First-principles data

MS-PBEl gives VSn2S3Se3 (R3, rhombohedral) (+1.2% (0001) biaxial strain) a near-Fermi-level density of states (DOS, window half-width ≈ 0.2 eV) of 0.280 states/eV per atom.